First-principles data

* Al2SnGeO6 (space group R3): PBEsol CBM effective mass 0.70 mₑ
* W3MoO12 (space group P4): PBE+U CBM effective mass 0.28 mₑ
* Hf2TiS4Se2, 2D slab: PBE (remark: doubtful) CBM effective mass 0.46 mₑ
* Zr3Ge3N8 (space group R3), +2% equibiaxial strain in (0001), other strain components zero: r2SCAN (remark: doubtful) CBM effective mass 1.49 mₑ
* Ti3ZrO8 (space group C222), uniaxial [010] strain of +1.5%, laterally clamped: GFN1-xTB (tight binding) (remark: doubtful) CBM effective mass 1.30 mₑ
* GaAlO3 (space group Pmn21), -1% biaxial strain in the (001) plane: LDA CBM effective mass 0.39 mₑ
* FeS2 (space group Pnnm), on the lattice of FeSe2: PBEsol CBM effective mass 1.54 mₑ
* zinc germanium nitride (space group P2_1/c), uniaxial [100] strain of -1%: PBE CBM effective mass 0.17 mₑ
* AlBiO3 (space group R3m), uniaxial [11-20] strain of +1.5%: PBE CBM effective mass 0.32 mₑ
* CdZnW2O8 (space group P2), +1.6% biaxial strain in the (100) plane: PBEsol (remark: doubtful) CBM effective mass 1.76 mₑ
* SnPbZr2O6 (space group Pmm2): PBEsol CBM effective mass 0.35 mₑ
* tungsten diselenide, 2D slab, in-plane strain: +0.5%, biaxial: GFN1-xTB (tight binding) CBM effective mass 0.46 mₑ
* Sn3Sr2BaO9 (space group P-3m1): PBEsol CBM effective mass 0.18 mₑ
* beta-quartz GeO2 (space group P6222): PBE CBM effective mass 0.38 mₑ
* HfZrSi2O8 (space group P2): PBEsol CBM effective mass 0.94 mₑ
* Al2AsSb (space group R3m): r2SCAN (remark: doubtful) CBM effective mass 0.14 mₑ
* HfZrBa2O6 (space group P4/mmm): PBE CBM effective mass 0.52 mₑ
* Li2MgSb2O7 (space group I4/mmm), at 12 GPa: PBE (remark: doubtful) CBM effective mass 0.42 mₑ
* Cd2Mg3O5 (space group I4/mmm), under biaxial strain of -1.2% in the (100) plane: vdW-DF-cx CBM effective mass 0.23 mₑ
* Al2YScO6 (space group Imm2): r2SCAN CBM effective mass 1.46 mₑ
* LaSi2NbO8 (space group I-4m2): PBE (remark: doubtful) CBM effective mass 6.12 mₑ
* W2SeTe3 (space group P-6m2), 15% unlike-species pairs, P3m1 ordering: r2SCAN+rVV10 CBM effective mass 0.43 mₑ
* strontium gallium tantalate (space group I4/m): mBJ CBM effective mass 1.68 mₑ
* ZnMgGe2O6 (space group R3): PW91 CBM effective mass 0.29 mₑ
* GeTiO4 (space group Pmn2_1), cell parameters taken from GeSiO4: PBEsol CBM effective mass 1.10 mₑ
* CuReO4 (space group Fd-3m): LAK CBM effective mass 2.75 mₑ
* InSc6YN8 (space group Pmm2), under biaxial strain of -0.75% in the (001) plane: PBE (remark: doubtful: the gap is so narrow that the bands may be inverted) CBM effective mass 0.27 mₑ
* W4Se5Te3 (space group P3m1), under biaxial strain of -2.4% in the (0001) plane: PBE+D3(BJ) CBM effective mass 0.42 mₑ
* corundum-type indium(III) oxide, applied [1-100]–[0001] shear of +3%: PBEsol CBM effective mass 0.15 mₑ; vs measured: unstrained In2O3 (cubic, Ia-3): electron mass = 0.3 m_e
* willemite-II silicon nitride (space group I-43d), uniaxial [111] strain of +1.5%: GFN1-xTB (tight binding) CBM effective mass 0.78 mₑ; vs measured: Si3N4 (amorphous): electron mass = 0.5 m_e (film, approximate value)
* Ga3AlO6 (space group R3), +2% biaxial strain in the (0001) plane, other dimensions held: LDA CBM effective mass 0.26 mₑ
* Cd2SSe (space group R3m), +0.5% biaxial strain in the (0001) plane: PBE CBM effective mass 0.08 mₑ